Computed values

Q: What does PBE give for YGaAl<sub>4</sub>N<sub>6</sub> (space group No. 8) ((001) in-plane biaxial strain of +1%)?
A: The lattice constant a is 17.24 Å, the lattice constant b is 3.278 Å, the lattice constant c is 5.139 Å, the density is 4.010 g/cm³, the mean distance to the nearest neighbour is 1.933 Å and the shortest distance from Y to its first shell of neighbours is 2.150 Å.